Computed values

- α-cristobalite SiO<sub>2</sub>(101) with a single-silanol density of 4.9 nm⁻², band of the O-C stretch of CH2 bonded to C and O (mixed with the C-C stretch of CH3 bonded to C; one mode per cell) at the reacting site after the step O-H* + SiMe3(OEt) → O-SiMe2(OEt)* + CH4, cell area 1.6 nm²: rev-vdW-DF2 (remark: not checked against measurements; the product may have lower forms) infrared intensity (per cell, field normal to the surface) 57 km/mol
- Si<sub>3</sub>H<sub>8</sub>(ads) → SiH<sub>3</sub>SiH<sub>2</sub>SiH<sub>2</sub>(ads) + H(ads) on Me-amd-precovered (1.9 nm⁻²) Ni/Si-terminated NiSi(111), 1.54 nm² cell, Me-amd: N,N'-dimethylacetamidinate: harmonic transition-state theory on RPBE//rev-vdW-DF2 (remark: the layer rearranges into a higher form than its reference, and a lower one may exist; an adsorbed state may be short-lived; it may split as it lands; the search may have missed a lower arrangement of the layer; the saddle is mainly another motion than the bond's breaking; may be too fast, as any rise to the separated fragments isn't counted; a reactant or product has no intact minimum; the reactant is unbound in this method, so this means little) log10 of the forward rate constant in s⁻¹ (200 °C) 8.4, log10 of the forward rate constant in s⁻¹ (300 °C) 9.0, log10 of the forward rate constant in s⁻¹ (400 °C) 9.4
- Zn replacing Hf near the interface of an amorphous HfO<sub>2</sub> layer on amorphous In<sub>3</sub>GaZn<sub>2</sub>O<sub>8</sub>, 6-coordinated site (all O) in amorphous HfO<sub>2</sub>, 5.4 Å away from interface 1: HISS (remark: one site in one model; involves a charge at which the stack's own anions bond to each other; the same calculation in HSE06 missed its lab check) transition level above valence band of amorphous In3GaZn2O8 (0/-2) 1.73 eV
- cubic CdTe, nearest-neighbor V<sub>Te</sub>–As<sub>Te</sub> pair, most stable geometry for each charge state: DD-r²SCAN (remark: not checked against measurements) lowest principal value of the elastic dipole (positive if it expands the crystal) (charge +1, Fermi level at the valence band top) 4.1 eV, middle principal value of the elastic dipole (positive if it expands the crystal) (charge +1, Fermi level at the valence band top) 4.2 eV, highest principal value of the elastic dipole (positive if it expands the crystal) (charge +1, Fermi level at the valence band top) 4.5 eV
- single Na adatom on the bare Ti termination of TiN(111): transition-state theory on r²SCAN+rVV10 (remark: this method missed its lab check on barriers; a barrier under about 0.01 eV isn't resolved; the slab's magnetism may be an artefact; the prefactor is assumed, and may be tenfold off; only a scale, as the barrier is under 3 kT) rate per path of hopping in the easiest direction (25 °C) 5.1e+12 s⁻¹, rate per path of hopping in the easiest direction (100 °C) 6.7e+12 s⁻¹, rate per path of hopping in the easiest direction (250 °C) 9.8e+12 s⁻¹, rate per path of hopping in the easiest direction (400 °C) 1.3e+13 s⁻¹
- rutile SnO2 in P42/mnm, Tc on Sn's site, charge +2, spin 1/2, about D2h symmetry, nucleus: O with 3 Sn at 2.04 to 2.10 Å, 3.78 Å from the atom with the most spin, mean of 4 alike: HSE06 net p spin on the atom (in its PAW sphere) 0.008 electrons
- 4H-SiC in P63mc, Sc on Si's site next to Si on C's site, 4H polytype, charge +4, Cs symmetry, atom: the defect's Si, with 4 C, 1 Sc and 3 Si as neighbours: r²SCAN (remark: further local modes may be missing) on-site force constant (stiffest axis, with all other atoms held) 33.9 eV/Å², on-site force constant (middle axis, with all other atoms held) 29.8 eV/Å², on-site force constant (softest axis, with all other atoms held) 23.2 eV/Å²
- surface obtained by adding 1.2 H atoms per nm² to bare W(110), recoil ejection of W from the surface, outward kick perpendicular to the surface on the W atom (10 W-W plus 1 W-H surface bonds, 1.10 Å below the top atom), 0.85 nm² supercell at 0 K, one trajectory after 11.1 eV recoil: r²SCAN molecular dynamics rise of the W (at 16.19 fs) 0.54 Å, rise of the W (at 31.59 fs) 1.02 Å, rise of the W (at 49.19 fs) 1.51 Å, rise of the W (at 71.19 fs) 2.04 Å, rise of the W (at 95.39 fs) 2.53 Å, rise of the W (at 125.19 fs) 3.01 Å
- interstitial H near the interface of nitrided SiO2 on Si0.75Ge0.25(110) strained to Si, 5.1 Å into the amorphous SiO2 from interface 2, bonded to 1 O at charge +1, bonded to 1 Si at charge -1: HSE06 (remark: one site in one model) net spin moment (charge state 0) 1 μB, intrinsic atomic orbital (IAO) charge of the H atom (charge state 0) 0.01 e, largest Hirshfeld spin of one atom, on H (charge state 0) 0.84 μB
- hydroxylated anatase TiO<sub>2</sub>(001) surface with a terminal OH density of 4.7 nm⁻², reaction O-H* + O-Ti(OMe)3* → (O)2Ti(OMe)2* + MeOH (later ligand exchange; following O-H* + Ti(OMe)4 → O-Ti(OMe)3* + MeOH; the grafted Ti is bonded to one O and one OH of the surface), 1.28 nm² surface cell: r²SCAN+rVV10 Bader charge of the reacting H atom at the transition state 0.64 e, Bader charge of the reacting Ti atom at the transition state 2.31 e
- gaseous CoCp(CO)(NMe3), name: carbonyl(cyclopentadienyl)(trimethylamine)cobalt: G0W0@ωB97X-D3(BJ)//ωB97X-D3(BJ) (remark: not checked against measurements; a ground state's spin is unsure) binding energy of occupied level 7 (counted from the highest, with levels of like energy grouped) 8.1 eV, binding energy of occupied level 8 (counted from the highest, with levels of like energy grouped) 8.2 eV, binding energy of occupied level 9 (counted from the highest, with levels of like energy grouped) 8.6 eV, binding energy of occupied level 10 (counted from the highest, with levels of like energy grouped) 8.8 eV, binding energy of occupied level 11 (counted from the highest, with levels of like energy grouped) 9.1 eV, binding energy of occupied level 12 (counted from the highest, with levels of like energy grouped) 9.8 eV
- [Zr(C<sub>9</sub>H<sub>6</sub>NO)(OH)(H<sub>2</sub>O)<sub>4</sub>]²⁺ in aqueous solution, distorted pentagonal bipyramidal, singlet, ligand bound by 1 phenolic O and 1 ring N; ligand, in any protonation state: 8-hydroxyquinolinate: ωB97M-V/SMD//B3LYP-D4 with no outer waters HOMO energy -8.339 eV, LUMO energy (may be a diffuse state) -0.313 eV, continuum solvation energy -861.4 kJ/mol, dipole moment (about the center of mass) 20.95 D
- Ga dangling bond with As, As, O back bonds plus an extra S, near the interface of Al<sub>2</sub>O<sub>3</sub> and cation-terminated In<sub>0.5</sub>Ga<sub>0.5</sub>As(001), 0.4 Å from interface 1 into the In<sub>0.5</sub>Ga<sub>0.5</sub>As, whose upper (001) face is cation-terminated and abuts Al<sub>2</sub>O<sub>3</sub>: HSE06 (remark: one site in one model; shallow levels aren't counted; a lower structure may be missing; the passivant also bonds to other atoms) stable charge with the Fermi level at the VBM of In0.5Ga0.5As 1 e, stable charge with the Fermi level at the CBM of In0.5Ga0.5As -1 e
- β-Ga2O3 in C2/m, Li on Ga's site next to a vacancy of O, charge +1, spin 1/2, on the Ga site with 4 O at a mean 1.84 Å and the O site with 3 Ga at a mean 1.91 Å, about C1 symmetry, nucleus: O with 3 Ga at 1.86 to 2.01 Å, 2.53 Å from the atom with the most spin: DD-PBE0 on HSE06 geometries isotropic ¹⁷O hyperfine coupling a -31.4 MHz, axial ¹⁷O hyperfine coupling b (A∥ = a + 2b) -21.8 MHz, quadrupole coupling eQVzz/h of ¹⁷O 3.34 MHz, net spin on the atom (in its Voronoi cell) 0.123 electrons
- AlN(10-10), with one NH2 on each top Al and one H on each top N, C atom (bonded to 3 H and Ga; C-Ga 2.00 Å; one of 2 alike) of intact adsorbed GaMe3, coverage 1.08 per nm²: HSE06 ΔSCF on r²SCAN+rVV10 geometries (remark: not checked against measurements) core-level C 1s binding-energy shift (relative to C bonded to 3 H and Ga in gaseous GaMe3) -2.12 eV
- NH<sub>3</sub>-assisted hydrolysis of the Si–N bond in the silicon nitride cluster model Si(NH<sub>2</sub>)F<sub>2</sub>-N(SiH<sub>3</sub>)<sub>2</sub> in aqueous solution, 3 additional explicit water molecules, 1 M etchant, associative mechanism: PBE0-D3(BJ)/SMD//B3LYP-D4 (remark: this method missed its lab check; the change with temperature is unreliable; ωB97M-V's Si-N barriers are far below those from measured etch rates) log10 of the Eyring rate per bond in s⁻¹ (80 °C, 1 mol/L of etchant) 6.3
- HfO<sub>4</sub>Zr in #7, Y<sub>Zr</sub> center, polar orthorhombic phase, Hf and Zr in alternate (001) planes, charge +1, spin 1, about C1 symmetry, nucleus: O with 2 Hf at 2.11 to 2.15 Å, 1 O at 2.34 Å and 1 Y at 2.39 Å, 2.95 Å from the atom with the most spin: r²SCAN on HSE06 geometries (remark: a lower, rearranged state exists) quadrupole coupling eQVzz/h of ¹⁷O -8.93 MHz, net spin on the atom (in its Voronoi cell) 0.547 electrons
- rutile GeO2 in P42/mnm, Fe on Ge's site, charge 0, spin 1, about D2h symmetry, nucleus: O with 3 Ge at 1.88 to 1.91 Å, 3.93 Å from the atom with the most spin, mean of 8 alike: DD-PBE0 on HSE06 geometries isotropic ¹⁷O hyperfine coupling a -0.44 MHz, axial ¹⁷O hyperfine coupling b (A∥ = a + 2b) -0.31 MHz, quadrupole coupling eQVzz/h of ¹⁷O 8.01 MHz, net spin on the atom (in its Voronoi cell) 0.002 electrons
- bare α-Al2O3(0001), surface Al atom (bonded to 3 O, and to N of the adsorbate; 0.3 Å above the adsorbate-free surface's top heavy atom) beside intact adsorbed SiH2(NMe2)2, coverage 0.73 per nm²: r²SCAN+rVV10 (remark: partly dissociated, with a bond stretched by over 18%; a bond of the surface opens) shortest bond length Al-O 1.73 Å, longest bond length Al-O 1.74 Å, bond length Al-N (to the adsorbate) 1.89 Å
- zinc-blende AlAs, nearest-neighbor V<sub>Al</sub>–La<sub>Al</sub> pair, at the global minimum of its migration energy profile: DD-r²SCAN (remark: not checked against measurements) relaxation volume (charge -3, Fermi level at the valence band top) 12.3 Å³, relaxation volume (charge -3, Fermi level at the conduction band bottom) 21.0 Å³
- Si(100)-2×1 fully terminated by H–Si–Si–H dimers, reaction Si-H* + SiH2(NMe2)2 → Si-SiH2(NMe2)* + HNMe2 (ligand exchange on a hydrogen-ended surface), 1.18 nm² supercell: HSE06-D3(BJ)//r²SCAN+rVV10 with a ωB97M-V cluster correction (remark: not checked against measurements; a higher saddle may lie on the way) activation barrier (from the adsorbed state) 1.11 eV, transition-state energy (relative to the separated reactants) 0.48 eV, reverse barrier (from an intermediate) 0.32 eV
- β-Si3N4 in P63/m, Si on N's site next to Si on N's site, charge -1, spin 1/2, on the N site with 3 Si at a mean 1.73 Å and the N site with 3 Si at a mean 1.73 Å, about C1 symmetry, nucleus: Si with 3 N at 1.73 Å and 1 Si at 2.19 Å, 3.81 Å from the atom with the most spin: r²SCAN on HSE06 geometries (remark: this charge is never the stable one; the isotropic part lacks core polarization) isotropic ²⁹Si hyperfine coupling a -38.4 MHz, axial ²⁹Si hyperfine coupling b (A∥ = a + 2b) -1.84 MHz
- F-terminated monoclinic HfO<sub>2</sub>(001) (7.6 bridging F/nm²), C atom (bonded to 3 H and Si; one of 3 alike) of intact adsorbed SiMe3Cl, 0.95 nm⁻² coverage: PBEsol ΔSCF on r²SCAN+rVV10 geometries (remark: its lab check passed, but had no case like this; one of several forms of this termination; the surface is metastable, as it has a lower form; at best metastable, as a reacted form is lower) core-level C 1s binding energy (from the vacuum level of the adsorbate-free surface, calibrated to one measured line) 289.94 eV
- non-crystalline In–Ga–Zn oxide with [In]:[Ga]:[Zn] = 1:1:4, Zn atom (neighbours O at 1.92, 1.93, 1.99 and 2.11 Å; nearest metal Zn at 2.91 Å; 2.34 Å from the defect) at interstitial H (charge +1; as a hydroxyl; nearest metals Zn at 2.3 Å, Ga at 2.6 Å, Ga at 2.7 Å, In at 2.9 Å and Zn at 2.9 Å): LAK ΔSCF on r²SCAN geometries (remark: not checked against measurements; a learned potential made the glass; without the cell's charged background, about 0.2 eV higher per unit of positive charge) core-level Zn 2p binding-energy shift (relative to its element's mean in the defect-free film) -0.02 eV